DFT results

## monoclinic Mg3In2Sn3 (No. 5)
DFT-r2SCAN results
shortest Mg–Sn distance: 2.99 angstrom
shortest Mg–In distance: 3.10 angstrom

## CsK2UF6 (R3)
r2SCAN+U results
convex hull distance ΔE_hull: 54 meV atom⁻¹
density: 4.17 g cm⁻³

## tetragonal ordered ScGa4.5Al0.5 (No. 123)
DFT-r2SCAN results
shortest Ga–Al distance: 2.87 angstrom
Ga–Ga nearest-neighbor distance: 2.87 angstrom
shortest Sc–Ga distance: 2.87 angstrom

## trigonal PbMgHgF6 (No. 163)
DFT-HSE06 results
computed bandgap: 4.39 eV

## orthorhombic CeZn3As3 (No. 40)
DFT-r2SCAN results
electron effective mass along b: 0.48 m0
electron effective mass along c: 0.64 m0
electron effective mass along the a axis: 0.94 m0

## hexagonal Ca2Pt6Ge3 (No. 189)
DFT-r2SCAN results
optical absorption per unit volume of a small spherical particle in water between 400 and 700 nm: 15 μm²/μm³
optical absorption per unit volume of a small spherical particle in water between 700 and 1350 nm: 6.3 μm²/μm³

## tetragonal Y4ZrSb5 (No. 139)
r2SCAN+rVV10 results
ρλ along the worst axis: 56.7 ×10⁻¹⁶ Ω m²

## tetragonal NiFeTeO6 (No. 102)
r2SCAN+U results
shear elastic modulus: 77.8 GPa
Young's modulus E: 205 GPa
Poisson's ratio: 0.32
density: 5.92 g cm⁻³
bulk modulus: 181 GPa
universal anisotropy: 1.5

## triclinic Cr4Si4O13 (No. 2)
r2SCAN+U results
conduction-band density-of-states effective mass: 7.7 m0
NC (300 K): 5.4e+20 per cm³
E(next same-spin CB) − E(lowest CB): 0.02 eV
DOS effective mass m*_DOS (holes): 21 m0
valence-band effective DOS at 300 K: 2.4e+21 per cm³
splitting between the top valence band and the next same-spin band: 0.00 eV

## triclinic C10H4N2S2 (No. 2)
r2SCAN+rVV10 results
effective hole mass along a direction tilted 2° from the normal to the b–c plane: 1.2 m0
effective hole mass 15° away from the [011] direction: 2.0 m0
effective hole mass 10° away from the [01−1] direction: 12 m0

## rhombohedral LaPd6Al12 (No. 166)
DFT-r2SCAN results
Al 3p orbital occupancy per atom: 2.1
occupied Al 3p band centre relative to EF: -3.82 eV

## PdGa5 (P21/m)
DFT-r2SCAN results
ε2^inter(3 eV): 18
ε2^inter(5 eV): 5.9

## rhombohedral ZrSnS2 (No. 166)
DFT-r2SCAN results
plasma frequency ωp: 5.09 eV
root mean square (RMS) electron velocity on the Fermi surface: 6.91 ×10⁵ m/s
figure of merit ρ0λ: 14.2 ×10⁻¹⁶ Ω m²
ħω_p,min: 3.50 eV
maximum plasma frequency: 5.72 eV
best-axis ρλ: 11.7 ×10⁻¹⁶ Ω m²

## monoclinic YOsGeSi (No. 11)
DFT-r2SCAN results
R at λ = 450 nm: 43 %
R at λ = 550 nm: 40 %
R at λ = 633 nm: 41 %
R at λ = 650 nm: 41 %

## VPd5Pt5 (P1)
DFT-r2SCAN results
net spin moment: 0.00 μB/atom

## hexagonal Ba2Mg6Al3 (No. 189)
DFT-r2SCAN results
ρλ along the worst axis: 38.8 ×10⁻¹⁶ Ω m²